First-principles data

Calculations on O_i defect in amorphous In-Ga oxide, cation ratio In:Ga = 1:5 (at a site where it relaxes in charge state 0 to a peroxide ion, with O–Ga bonds of 2.00 and 2.09 Å on one O and 1.87 and 1.99 Å on the other) with HSE06 (relaxed in HSE06) (remark: a learned potential made the glass; not checked against measurements, and a related check on crystals missed; one site in one model; includes a lasting rearrangement of the glass) yield a transition level ε(0/1−) measured down from the CBM of 0.83 eV, a transition level ε(0/2−) measured from the VBM of 1.84 eV and a transition level ε(0/1−) measured from the VBM of 2.40 eV.
With RPBE, we obtain for the Si DB (back-bond neighbors: 1 Ge, 1 O, 1 Si) near the SiO2/strained Si0.5Ge0.5(001) interface (in-plane lattice constant of Si) (0.7 Å into the Si0.5Ge0.5 from interface 2, total charge 0, reaction: Si• + HF → Si-F + H) (remark: one path at one site in one model; an end point may not be fully relaxed; not checked against measurements) an asymptotic reaction energy (separated reactants to separated products) of 0.68 eV.
With HSE06 on r²SCAN geometries, we obtain for Lu-doped β-Ga2O3 (C2/m, 4.17% of Ga sites substituted, 1.6×10²¹ cm⁻³) (periodically repeated neutral dopants, site with 6 O neighbors and point symmetry m, r2SCAN lattice constants of the pristine host, no SOC) (remark: not checked against measurements) a folding-corrected conduction band slope dE/dk relative to the undoped band's, at the energy one electron per dopant would fill up to of 1, a conduction-band spectral weight after unfolding, at the energy one electron per impurity atom would reach of 96 %, a relative Lu weight in conduction-band states at the one-electron-per-dopant filling level of 0.8 % and a replaced-atom character of the undoped conduction band at the energy corresponding to a filling of one electron per dopant of 2.1 %.
Calculations on tetragonal SnO2 (P42/mnm) with 2.08% of the O atoms replaced by I (1.1×10²¹ cm⁻³) (q = 0 dopants in a periodic supercell, undoped-host r2SCAN lattice parameters, site symmetry C_s, scalar-relativistic) with HSE06 on r²SCAN geometries (remark: this method missed its lab check; another form is close in energy, and other methods may prefer it) yield a m_opt,∥c (undoped host, RBA, matched electron concentration) of 0.338 mₑ and a rigid-band optical mass m*_opt perpendicular to c of the undoped crystal at matched electron density of 0.416 mₑ.
Calculations on the reaction Ni(CH2CHCH2)2* → Ni(CH2CHCH2)* + CH2CHCH2* on Ni-terminated δ-Ni2Si(100) (axes b < a < c) precovered with 7.6 H per nm² (simulation cell of 1.05 nm² in the surface plane) with optB88-vdW//rev-vdW-DF2 (remark: the same calculation in rev-vdW-DF2 missed its lab check on clean surfaces' barriers) yield a forward barrier E_a,fwd, referenced to the adsorbed reactant of 0.05 eV and an E_TS − E(gas-phase reactant) of -2.39 eV.
Calculations on a Zn atom (bonded to 3 O; 1.88 Å from the defect) at an O vacancy (charge +2; the missing O was bonded to 4 Zn; nearest metals Zn at 1.5 Å, Zn at 1.9 Å, Zn at 2.8 Å, Zn at 2.9 Å and Zn at 3.0 Å) in amorphous In-Zn oxide (In:Zn = 1:3) with LAK on r²SCAN geometries (remark: such values missed their lab check; a learned potential made the glass; includes a lasting rearrangement of the glass) yield a QCC C_Q for Zn-67 of 47.2 MHz.
With HSE06 ΔSCF on r²SCAN+rVV10 geometries, we obtain for an F atom (in a molecule with no bond to the surface; bonded to I; F-I 1.89 Å; one of 4 alike) of intact adsorbed IF5 on silanol-terminated SiO2 (α-cristobalite, (101) face) with 4.9 single ≡Si–OH sites per nm² (at a coverage of 0.61/nm²) (remark: its lab check passed, but had no case like this) a F 1s BE (vs. E_vac of the adsorbate-free surface, one-point calibration to experiment) of 691.62 eV.
With r²SCAN+rVV10 on rev-vdW-DF2 geometries, we obtain for an ordered monolayer of the phosphonic acid C11H26NO3P (R-PO(OH)2 → RPO3H* + ½ H2, R = 11-aminoundecyl) on bare Ta(110) (3.72 molecules per nm², 2 per cell) (remark: this kind of calculation missed its lab check; such changes were mostly too negative; its size may be too small, as electrons may leak into the layer) a ΔWF upon coating of -3.44 eV.
Calculations on the O_i–Zr_Ga complex in β-Ga2O3 (charge 0, spin 1/2, on the Ga site with 6 O at a mean 2.00 Å, about C1 symmetry, nucleus: Ga with 6 O at 1.86 to 2.18 Å, 3.35 Å from the atom with the most spin) with r²SCAN on HSE06 geometries (remark: this charge is never the stable one) yield an e²qQ/h for ⁶⁹Ga of -24.5 MHz and a Voronoi atomic spin population ρ of -0.002 electrons.
With DD-r²SCAN, we obtain for Fe_La in A-type La2O3 (total spin moment of 4 μB in the -1 charge state and 3 μB in the -2 charge state) (remark: it has rearranged away from the named sites) a transition level ε(1−/2−) measured from the VBM of 5.05 eV and a transition level ε(1−/2−) measured down from the CBM of 0.98 eV.
With RPBE//r²SCAN+rVV10, we obtain for the etch step *RuF3 + *F → RuF4(g) (the Ru is an adatom, and takes F from the terrace) on RuAl(110) with 1.0 F per nm² on its terrace (1.00 nm² cell) (remark: not checked against measurements; its electronic state is in doubt; r2SCAN+rVV10's magnetism here may be an artefact; the open-shell product is less sure) an energy of reaction with the products at infinite separation of 4.12 eV, a ΔE_des of the gaseous product of 3.20 eV and a ΔE_des of the volatile product from its most stable adsorbed configuration located of 3.49 eV.
Calculations on the reaction Ir(hfac)(CO)2* → Ir(CO)2* + hfac* on Ir(111) precovered with 5.0 O per nm² (1.61 nm² cell, hfac: hexafluoroacetylacetonate) with harmonic transition-state theory on RPBE//rev-vdW-DF2 (remark: the barrier may be far too high, as the path may not begin at the reactant's lowest pose; DFT didn't follow the whole path; may be too fast, as any rise to the separated fragments isn't counted) yield a log10(k_f/s⁻¹) at 200 °C of -10.5, a log10(k_f/s⁻¹) at 300 °C of -6.5, a log10(k_f/s⁻¹) at 400 °C of -3.7 and a log10(s_r) at 300 °C, with s_r the reactive sticking coefficient without blocking by the layer of -24.4.
With r²SCAN+rVV10//rev-vdW-DF2, we obtain for MoOF4(ads) → MoOF3(ads) + F(ads) on Mo(110) at a CH3 precoverage of 7.1 nm⁻² (simulation cell of 1.12 nm² in the surface plane) (remark: the same calculation in rev-vdW-DF2 missed its lab check on clean surfaces' barriers; the barrier may be too high, as the path starts above the reactants' lowest state; the layer rearranges into a higher form than its reference, and a lower one may exist) a ΔΔE_TS (covered − clean, each vs. gas phase) of 2.02 eV.
Calculations on the Zn_Ga–Li_Zn complex in monoclinic InGaZnO4 in No. 10 (Ga and Zn ordered in rows, charge -1, spin 1/2, about C1 symmetry, nucleus: O with 2 Ga at 1.85 to 1.90 Å and 1 Zn at 1.99 Å, 2.83 Å from the atom with the most spin) with DD-PBE0 on HSE06 geometries yield an isotropic ¹⁷O hyperfine constant A_iso of -4.46 MHz, a ¹⁷O dipolar hyperfine coupling T (A∥ = a_iso + 2T) of -5.08 MHz, a ¹⁷O quadrupole coupling constant of 5.85 MHz and a Voronoi atomic spin population ρ of 0.025 electrons.
With rev-vdW-DF2, we obtain for the band of the scissor of CH2 bonded to C and three Ru (one mode per cell) at the reacting site before the step Et* → CH2=CH2* + H* (earlier: Et is adsorbed alone) on clean (0001) surface of ruthenium (lateral cell size 1.0 nm²) (remark: such values missed their lab check in r2SCAN+rVV10) a harm. freq. of 1156 cm^-1.
With RPBE on r²SCAN geometries, we obtain for Ir_N in trigonal Nb2N in No. 162 (most stable of the symmetry-inequivalent sites, chemical-potential limits from the pure elements or the onset of spontaneous vacancies, other compounds neglected) (remark: not checked against measurements) a heat of solution of bulk iridium at the Nb-rich limit of 3.45 eV and a heat of solution of bulk iridium at the N-rich limit of 5.89 eV.
With HSE06 on r²SCAN geometries, we obtain for an O atom (bonded to 3 In and 1 Zn; 3.89 Å from the defect) at interstitial H (charge -1; as H on metal; nearest metals Zn at 1.7 Å, In at 1.8 Å, In at 2.8 Å, In at 2.8 Å and Ga at 3.4 Å) in amorphous indium gallium zinc oxide with an atomic ratio of In:Ga:Zn = 3:1:2 (remark: such values missed their lab check; a learned potential made the glass; usually not the lowest form at this charge) a ¹⁷O NMR quadrupolar coupling parameter C_Q of -2.21 MHz.
Calculations on CCHCHCHCC on the Si-precovered (14.5 atoms nm⁻²), Si-terminated tetragonal WSi2(112) surface (simulation cell of 1.24 nm² in the surface plane) with rev-vdW-DF2 (remark: this method missed its lab check on clean surfaces; the surface itself rearranges; the layer rearranges into a higher form than its reference, and a lower one may exist; the search may have missed a lower arrangement of the layer; the clean surface was searched harder than the layer) yield a change in E_ads with respect to the pristine surface (positive = less strongly bound) of 0.18 eV.
With rev-vdW-DF2, we obtain for AlH3I* + ZrI3* → ZrHI3* + AlH2I* over Al-terminated ZrAl3(110) in the D0_23 structure a d_TS(Al-H), breaking bond of 2.22 Å, a H-Zr bond length in the transition state (forming bond) of 3.07 Å, a magnitude of the imaginary vibrational wavenumber at the saddle point, slab kept rigid of 526 cm^-1, a total net Bader charge of the adsorbed species in the TS geometry of -2.09 e and a ZPE correction to the forward barrier of -0.03 eV.
Calculations on a shorted capacitor of wurtzite ZnO (0001) between N-ended TiN(111) electrodes (8 cation planes thick, rock-salt TiN strained to fit the film, single domain, at the interface that the polarization points away from) with r²SCAN+rVV10 (remark: not checked against measurements; an electrode reconstructed; an interface reacted; the film reconstructed here) yield a film–electrode spacing, measured from the outermost cations to the first electrode plane of 2.96 Å, a Δz_buckling (first electrode layer) of 0.38 Å, an areal charge density σ of the nearer electrode half from Bader analysis of 2.30 e/nm², a mean Bader charge on the outermost oxygen atoms of the film of -1.18 e and a Δz_max of the film's O beyond its outermost cations of 1.28 Å.
Calculations on the band of the rock of CH3 bonded to Si (mixed with the antisymmetric Si-C stretch of CH3 bonded to Si; the 3rd highest in wavenumber of 3 such; 2 modes per cell) at the reacting site after the step O-H* + SiMe3(NMe2) → O-SiMe3* + HNMe2 on hydroxylated alpha-Al2O3 (1-102) carrying 4.1 × 10¹⁴ terminal and 4.1 × 10¹⁴ bridging OH per cm² (lateral cell size 1.2 nm²) with r²SCAN+rVV10 (remark: the product may have lower forms) yield a proportion of the band due to the named motion of 75 %.
With rev-vdW-DF2, we obtain for the reaction CHCHCCHCH* → CHCHCCHC* + H* on Si-terminated HfSi(210) (axes b < c < a) a d_TS(C-H), breaking bond of 1.68 Å, a magnitude of the imaginary vibrational wavenumber at the saddle point, slab kept rigid of 787 cm^-1, a total net Bader charge of the adsorbed species in the TS geometry of -2.91 e and a ZPE correction to the forward barrier of -0.15 eV.
With DD-PBE0 on HSE06 geometries, we obtain for La on Zr's site next to interstitial H in ZrSiO4 in I41/amd (charge -1, spin 1/2, about C1 symmetry, nucleus: Si with 4 O at 1.59 to 1.68 Å, 3.94 Å from the atom with the most spin) (remark: this charge is never the stable one) a Voronoi atomic spin population ρ of 0.001 electrons.
Calculations on the F_i–La_Zr complex in monoclinic ZrO2 in No. 14 (defect charge of -2) with r2SCAN meta-GGA (remark: such values missed their lab check) yield an initial-state O 1s core-level binding energy shift relative to the pristine crystal for an atom 2.0 Å from the defect center of -0.90 eV, an initial-state O 1s core-level binding energy shift relative to the pristine crystal for an atom 2.1 Å from the defect center of -0.72 eV, an initial-state O 1s BE shift vs. pristine bulk (one atom at 2.7 Å from the defect center, lower-valued of 2 distinct environments there) of -0.53 eV, an initial-state chemical shift of the oxygen 1s binding energy, referenced to the perfect lattice, for the atom with the higher value of 2 distinct kinds lying 2.7 Å from the centre of the defect of -0.44 eV, an initial-state O 1s core-level binding energy shift relative to the pristine crystal for an atom 2.9 Å from the defect center of -0.41 eV and an initial-state O 1s BE shift vs. pristine bulk (one atom at 3.0 Å from the defect center, lower-valued of 2 distinct environments there) of -0.37 eV.